* Ga$_{2}$PdPtZr$_{2}$ in #187, neutral Ga vacancy (next to 3 Pt), 36-atom cell, from the pure elements: HSE (remark: doubtful: it includes the strain energy of another functional's geometry) formation enthalpy 2.7 eV
* Zn$_{7}$NiCa$_{2}$ in #115, neutral Zn vacancy (site 1 of 5), 30-atom cell, from the pure elements: GGA-PBEsol (remark: doubtful) formation enthalpy 0.4 eV
* SnLi$_{2}$S$_{3}$ in #15, neutral Sn vacancy (site 2 of 2), 24-atom cell, from the pure elements: r²SCAN formation enthalpy 6.5 eV
* Sn2Pt2S7Te in Cm, neutral Sn-on-Pt antisite, 24-atom cell, from the pure elements: GGA-PBEsol formation enthalpy 0.1 eV
* Al$_{2}$Sc$_{3}$YN$_{6}$ in #12, neutral N vacancy (next to 2 Al and 4 Sc), 36-atom cell, from the pure elements: HSE (remark: doubtful: it includes the strain energy of another functional's geometry) formation enthalpy 3.8 eV
* Au2Cu4Sn3Bi3 in P3m1, neutral B interstitial, 36-atom cell, from the pure elements: DFT-LDA (remark: doubtful: it includes the strain energy of another functional's geometry) formation enthalpy 2.2 eV
* Nb6RhAu in Pm-3, neutral Au vacancy, 32-atom cell, from the pure elements: SevenNet-0 (machine-learned potential) formation enthalpy 2.8 eV
* RbKI2O6 in Pm, neutral O vacancy (3-fold site), 30-atom cell, from the pure elements: MACE-MPA-0 (machine-learned potential) formation enthalpy 1.7 eV
* Y$_{4}$SnC$_{2}$Bi in #187, neutral Y vacancy (site 2 of 2), 32-atom cell, from the pure elements: r²SCAN+D3(BJ) (remark: doubtful) formation enthalpy 5.4 eV
* Sn$_{3}$HfS$_{8}$ in #6, neutral S vacancy (site 4 of 8), 24-atom cell, from the pure elements: HSE06+D3(BJ) (remark: doubtful: it includes the strain energy of another functional's geometry) formation enthalpy 2.3 eV
* mercury thioindate in #141, neutral native S interstitial, 28-atom cell, from the pure elements: r²SCAN-L (remark: doubtful: it includes the strain energy of another functional's geometry) formation enthalpy 1.5 eV
* ZnGa5O8 in I-4m2, neutral H interstitial, 28-atom cell, from the pure elements: DFT-LDA (remark: doubtful: it includes the strain energy of another functional's geometry) formation enthalpy 0.4 eV
* Mo$_{2}$S$_{3}$Te in #164, neutral Te on the S site (site 2 of 3), 36-atom cell, from the pure elements: HSE06+D3(BJ) (remark: doubtful: it includes the strain energy of another functional's geometry) formation enthalpy 0.8 eV
* CuNi$_{3}$Co$_{6}$ in #38, neutral Ni vacancy (next to 8 Co, 2 Cu and 2 Ni), 30-atom cell, from the pure elements: HSE (remark: doubtful: it includes the strain energy of another functional's geometry) formation enthalpy 1.2 eV
* Pb2ZrTiO6 in P4mm, neutral O vacancy (next to 2 Ti), 30-atom cell, from the pure elements: LAK (remark: doubtful: it includes the strain energy of another functional's geometry) formation enthalpy 5.3 eV
* Zn$_{3}$CdS$_{3}$Se in #156, neutral O interstitial defect, 32-atom cell, from the pure elements: r²SCAN formation enthalpy -0.1 eV
* MoWSeTe$_{3}$, neutral Mo on the W site in a sheet, 36-atom cell, from the pure elements: rMS-RPBEl (remark: doubtful: it includes the strain energy of another functional's geometry) formation enthalpy -0.6 eV
* Mg$_{2}$Li$_{4}$SiGe in #35, neutral Mg vacancy (site 3 of 3), 32-atom cell, from the pure elements: vdW-DF (remark: doubtful: it includes the strain energy of another functional's geometry) formation enthalpy 0.0 eV
* Ga$_{2}$Cu$_{2}$Y in #129, neutral Ga vacancy (5-fold site), 30-atom cell, from the pure elements: PET-MAD-S 1.6 (machine-learned potential) formation enthalpy 2.0 eV
* ZrHfO$_{2}$Se$_{2}$ in #25, neutral H interstitial defect, 24-atom cell, from the pure elements: GGA-PBEsol formation enthalpy -0.3 eV
* Ga$_{3}$Ag$_{5}$Sr$_{2}$ in #115, neutral Sr vacancy, 30-atom cell, from the pure elements: DFT-LDA (remark: doubtful: it includes the strain energy of another functional's geometry) formation enthalpy 3.9 eV
* InAl8 in I4/mmm, neutral In-on-Al antisite (next to 10 Al and 2 In), 27-atom cell, Al-rich: DFT-LDA (remark: doubtful: it includes the strain energy of another functional's geometry) formation enthalpy -0.1 eV
* Hg$_{3}$Cd$_{2}$STe$_{4}$ in #8, neutral Hg vacancy (site 3 of 3), 30-atom cell, from the pure elements: GGA-PBEsol formation enthalpy 1.5 eV
* In5GaAs3Sb3 in Cm, neutral Sb vacancy (next to 4 In), 36-atom cell, from the pure elements: HSE (remark: doubtful: it includes the strain energy of another functional's geometry) formation enthalpy 2.5 eV
* Pt$_{2}$Sn$_{2}$HfS$_{10}$ in #156, neutral S vacancy (site 10 of 10), 45-atom cell, from the pure elements: r²SCAN+rVV10 formation enthalpy 4.5 eV
* SnFe$_{2}$Sr$_{3}$O$_{9}$ in #147, neutral Sn on the Fe site, 45-atom cell, from the pure elements: GGA-PBEsol formation enthalpy -0.7 eV
* YKFr$_{2}$Br$_{6}$ in #225, neutral K on the Fr site, 40-atom cell, from the pure elements: PET-MAD-S 1.6+D3(BJ) (machine-learned potential) formation enthalpy 0.5 eV
* Rh$_{3}$NbTi$_{2}$ in #123, neutral Rh vacancy (14-fold site), 24-atom cell, from the pure elements: optB86b-vdW (remark: doubtful: it includes the strain energy of another functional's geometry) formation enthalpy 2.3 eV
* Sn$_{2}$GeTe$_{4}$ in #2, neutral Ge vacancy, 35-atom cell, from the pure elements: r²SCAN formation enthalpy 0.1 eV
* InAg$_{2}$Zr in #99, neutral In on the Zr site, 32-atom cell, from the pure elements: r²SCAN formation enthalpy 0.0 eV
* CuPd$_{3}$Y$_{4}$ in #25, neutral Y vacancy (next to 1 Cu and 6 Pd), 32-atom cell, from the pure elements: PET-OMAD-S (machine-learned potential) formation enthalpy 2.9 eV
* GaInP$_{2}$ in #166, neutral In on the P site (next to 1 P), 32-atom cell, from the pure elements: DFT-LDA (remark: doubtful: it includes the strain energy of another functional's geometry) formation enthalpy 1.2 eV